Simulation summary

[vdW-DF] MoSiC2 (11-20) surface (P3m1), 4.7 Å film: density of states within about 0.2 eV of the Fermi level = 0.479 states/eV per atom
[r²SCAN] MnP-type PdGe (Pnma), (001) surface, 6.2 Å film: density of states within about 0.2 eV of the Fermi level = 0.449 states/eV per atom
[DFT-LDA] hcp Co (P63/mmc), (0001) surface, 7.9 Å film: density of states within about 0.2 eV of the Fermi level = 0.933 states/eV per atom, spin polarisation near the Fermi level = -63.97 %, largest spin moment on one atom = 1.650 μB
[PBE+D3] 4H-Cu (0001) surface (P63/mmc), 4.2 Å film: density of states within about 0.2 eV of the Fermi level = 0.358 states/eV per atom